Calculated properties

Q: What does Boltzmann equation in r2SCAN give for AgIn₃As₂Se₂ (P-4m2, tetragonal)?
A: The relative coherence contribution to the lattice thermal conductivity at 300 K (r2SCAN) is 3.95 % and the average frequency-normalised phonon broadening at 300 K at the r2SCAN level is 3.2 %.

Q: What does r2SCAN meta-GGA give for Sc₂RuSi₂ (C2/m, monoclinic)?
A: The intrinsic London penetration depth from r²SCAN, with any correction for spin-orbit coupling is 114 nm, the ξ0 (clean limit, r2SCAN + any SOC correction) is 377 nm, the λep⟨(ħω)²⟩ in r²SCAN, including any correction for spin–orbit coupling is 301 meV² and the Allen–Dynes logarithmic average frequency is 22.1 meV.

Task: estimate the r2SCAN meta-GGA result for BaSn₂Bi (Cm, monoclinic).
Answer: signed spin polarisation of the current (majority +, minority −) 0.00 %, lowest Drude plasma frequency in any crystal direction 2.27 eV, largest principal plasma frequency 3.46 eV, ρ × λ 32.8 10⁻¹⁶ Ω m², resistivity–mean free path product along the most favorable axis 24.1 10⁻¹⁶ Ω m² and highest ρλ among the transport axes 45.8 10⁻¹⁶ Ω m²

Task: estimate the r2SCAN, from the optical spectrum result for ordered Hf₀.₂₅Ti₀.₇₅C (Pm-3m, cubic).
Answer: plasma frequency of the conduction electrons 3.43 eV

Task: estimate the r2SCAN+DMFT at 600 K with a fixed double counting, paramagnetic, from the conductivity under 0.5 eV result for Fe₉Co₇ (Pm-3m, cubic).
Answer: plasma energy from the DMFT conductivity integrated up to 0.5 eV 5.23 eV

Task: estimate the r2SCAN meta-GGA result for FeCoAl4 (P4/mmm).
Answer: ΔHf -0.33 eV per atom

Q: What does r2SCAN+rVV10 give for Ni₅ZnAl₂ (010) (Pbam, orthorhombic) (no spin)?
A: The E_vac − EF is 4.47 eV.

Q: What does r2SCAN+rVV10 give for CdInPSe (R3m)?
A: The mean atomic volume is 26.8 Å³ per atom.

Q: What does Boltzmann equation in r2SCAN, with Cs's mass set to 300 give for Cs₂GeF₆ (cesium hexafluorogermanate) (Fm-3m, cubic) (temperature: 300, mass of: Cs, mass: 300.0)?
A: The r²SCAN BTE mode-averaged phonon linewidth normalized by frequency at 300 K with mass substitution on one element is 18.7 %.

Q: What does r2SCAN meta-GGA give for Ca₃TeO₆ (calcium orthotellurate) (P2₁/c, monoclinic)?
A: The ΔHf is -2.62 eV per atom.

Task: estimate the a thermal average over PBEsol's bands (fitted to HSE06's) result for SrCa4O5 (I4/m) (carriers: electrons).
Answer: electron conductivity mass m*c from the HSE06 band structure 0.559 m₀

Task: estimate the r2SCAN meta-GGA result for MgAlCrS₄ (Imma, orthorhombic).
Answer: net magnetization 0.00 μB/atom